Simulation summary

bulk Cu (space group Fm-3m), etch reaction Cu(s) + 2 H(Me2amd)(g) → Cu(Me2amd)2(g) + H2(g) (Me2amd = N,N'-dimethylacetamidinate) | RPBE//r2SCAN+rVV10 (remark: only r2SCAN+rVV10 has a lab check's verdict) | overall energy of reaction per atom etched: 2.05 eV
bulk SiGe (F-43m) in which P substitutes for 6.25% of the Si (N_P = 1.5×10²¹ cm⁻³), chemically ordered alloy, periodic neutral impurities, r2SCAN lattice of the undoped host, spin-orbit coupling neglected | HSE06 on r2SCAN geometries (remark: not checked against measurements) | band velocity at the Fermi surface normalized to the undoped band's (corrected for the dopant array's band folding): 0.98 | spectral weight of the band crossing E<sub>F</sub> after unfolding: 87 % | P contribution to the band at the Fermi level: 8.4 % | projection of the pristine host band onto the atom the dopant replaces, at the Fermi surface: 3.0 %
OH-terminated amorphous HfO<sub>2</sub> (6.7 OH nm⁻²), O atom (bonded to C, and to 2 Hf of the surface) of intact adsorbed butanal, surface concentration Γ = 0.84 nm⁻² | r2SCAN ΔSCF on r2SCAN+rVV10 geometries (remark: not checked against measurements; one small patch, and a learned potential made the glass; a bond of the surface opens) | core-level O 1s binding-energy shift (relative to O bonded to C in gaseous butanal): -2.31 eV | initial-state part of the O 1s shift (relative to O bonded to C in gaseous butanal): -0.26 eV | final-state (screening) part of the O 1s shift (relative to O bonded to C in gaseous butanal): -2.05 eV
amorphous oxide with a metal composition of In:Ga:Zn = 3:2:1, O atom (bonded to 2 In and 1 Ga; 3.07 Å from the defect) at an O vacancy holding one H (charge +1; as H on metal; the missing O was bonded to 2 In, 1 Ga and 1 Zn; nearest metals Ga at 1.9 Å, Zn at 2.5 Å, In at 2.7 Å, In at 3.1 Å and In at 3.6 Å) | r2SCAN meta-GGA (remark: such values missed their lab check; a learned potential made the glass) | ¹⁷O quadrupole coupling constant (C_Q): 5.33 MHz | electric-field-gradient (EFG) asymmetry η: 0.63
amorphous Si3N4 with 4.3 NH2 and 4.3 NH per nm², benzenethiol adsorbed, 1.16 nm² cell | transition-state theory on ωB97M-V//r2SCAN+rVV10 (remark: not checked against measurements; one patch of a glass that a learned potential made; the slab has a lower form) | molecular desorption activation energy from the local Arrhenius slope at 250 °C: 0.74 eV | 150 °C rate constant for desorption as the intact molecule, as log10(k/s⁻¹): 8.3 | 250 °C rate constant for desorption as the intact molecule, as log10(k/s⁻¹): 10.0 | 350 °C rate constant for desorption as the intact molecule, as log10(k/s⁻¹): 11.2 | 450 °C rate constant for desorption as the intact molecule, as log10(k/s⁻¹): 12.0
dissociation of adsorbed CH<sub>2</sub>NH into adsorbed CHNH and adsorbed H on the Si-terminated (021) surface of C49-TiSi<sub>2</sub> (indexed with a < c < b) | harmonic transition-state theory on RPBE//rev-vdW-DF2 | log₁₀(k_−1/s⁻¹), reverse step, per site with θ = 1 for each reacting adsorbate, T = 300 °C: 5.8 | log10 of the reactive sticking coefficient at 300 °C: -2.6
Al2Lu (space group Fd-3m), interstitial O | GGA-PBEsol (remark: not checked against measurements) | E<sub>f</sub> − E<sub>f</sub>,min for O sites, Al-rich limit bounded by zero native defect formation energy: 0.00 eV | E<sub>f</sub> − E<sub>f</sub>,min for O sites, Lu-rich limit bounded by zero native defect formation energy: 0.00 eV | relative formation energy of O (most stable site = 0) at chemical potentials midway between the two limits: 0.00 eV
HCHO adsorbed on the (111) facet of CoSi<sub>2</sub> with Si as the terminating layer | r2SCAN+rVV10//rev-vdW-DF2 (remark: the same calculation in rev-vdW-DF2 missed its lab check) | adsorbate binding energy (negative = attractive): -1.49 eV | formation energy (gas-phase references: CH<sub>4</sub>, H<sub>2</sub>O, H<sub>2</sub>): 1.12 eV
SiO<sub>2</sub>(0001) (α-quartz) with a surface hydroxyl density of 9.7 nm⁻² in the form of geminal silanols, etch step (*O)2Si(OH)2 + HF(g) + NH3(g) → (*O)SiF(OH)2 + *OH + NH3(g) (HF breaking the Si-O back bond, with NH3 as the proton's relay), 1.44 nm^2 surface supercell | r2SCAN+rVV10 (remark: not checked against measurements; a better way to the gas may need less) | product desorption energy: 0.66 eV
a-InGaZnO<sub>4</sub> at a low density of 5.24 g/cm³, O atom (bonded to 1 In, 1 Ga and 1 Zn; 3.18 Å from the defect) at interstitial H (charge -1; as a hydroxyl; nearest metals In at 2.6 Å, In at 2.6 Å, Ga at 2.7 Å, Ga at 2.8 Å and In at 2.8 Å) | r2SCAN meta-GGA (remark: such values missed their lab check; a learned potential made the glass; metals trap two of the electrons, and in HSE06 such forms are almost never as stable as charge +1) | ¹⁷O quadrupole coupling constant (C_Q): 4.95 MHz | electric-field-gradient (EFG) asymmetry η: 0.51
amorphous Ga-Zn mixed oxide with a molar Ga-to-Zn ratio of 1:2, Ga atom (neighbours O at 1.85, 1.86, 1.86 and 1.90 Å; nearest metal Ga at 2.93 Å; 2.84 Å from the defect) at interstitial H (charge +1; as a hydroxyl; nearest metals Zn at 2.5 Å, Zn at 2.7 Å, Zn at 2.8 Å, Ga at 2.8 Å and Ga at 3.1 Å) | r2SCAN ΔSCF (remark: not checked against measurements; a learned potential made the glass; includes a lasting rearrangement of the glass; without the cell's charged background, about 0.2 eV higher per unit of positive charge) | Ga 2p binding energy relative to the average for gallium in the defect-free film: -0.06 eV
amorphous In-Ga-Zn oxide (In:Ga:Zn = 1:3:2), Zn atom (neighbours O at 1.95, 1.97, 2.05 and 2.43 Å; nearest metal Ga at 2.70 Å; 1.87 Å from the defect) at an O vacancy holding one H (charge 0; as H on metal; the missing O was bonded to 2 Ga and 1 Zn; nearest metals Ga at 1.7 Å, Zn at 1.9 Å, Ga at 1.9 Å, Ga at 2.9 Å and Zn at 3.5 Å) | r2SCAN meta-GGA (remark: not checked against measurements; a learned potential made the glass; the isotropic part lacks core polarization; this form is never the stable one in HSE06) | Fermi contact term a<sub>iso</sub> for ⁶⁷Zn: 164 MHz | ⁶⁷Zn hyperfine tensor eigenvalue closest to zero: 152 MHz | intermediate-magnitude ⁶⁷Zn A-tensor principal component: 154 MHz | principal value of A(⁶⁷Zn) with the largest magnitude: 184 MHz
vacancy left by removing one Si atom from the Si-terminated (001) surface of MnP-type RhSi, ideal bulk truncation, energetically most favorable termination | RPBE (remark: the same calculation in r2SCAN missed its lab check on pure metals' adatoms; this ideal face wouldn't be stable in equilibrium) | migration energy E<sub>m</sub> for motion along [010]: 0.88 eV
gas-phase dissociation MgEtCl → MgEt + Cl | CCSD(T)//ωB97X-D3(BJ) (remark: not checked against measurements) | BDE(0 K): 4.89 eV
intermediate in the aqueous oxidation of the Ge-Si bond of GeH2-Si on an edge of a ten-atom cage cut from silicon and capped with H, as on a (100) face, with Si elsewhere (a cluster model of SiGe) by HO2⁻, 3 further explicit waters, etchant at 1 mol/L, multistep oxidation; at this point: with the bond whole | B3LYP-D4/C-PCM | Ge(central)–Si(leaving) bond length: 2.872 Å
amorphous oxide with a metal composition of In:Ga:Zn = 3:1:2, In atom (bonded to 5 O; 3.52 Å from the defect) at an O vacancy holding one H (charge -1; as H on metal; the missing O was bonded to 3 In; nearest metals In at 1.5 Å, In at 2.2 Å, Ga at 2.5 Å, In at 2.7 Å and In at 3.5 Å) | HSE06 on r2SCAN geometries (remark: such values missed their lab check, which had only other elements; a learned potential made the glass; it may ionize in a larger cell; metals trap two of the electrons, and in HSE06 such forms are almost never as stable as charge +1; includes a lasting rearrangement of the glass) | ¹¹⁵In NQCC (C_Q): -182 MHz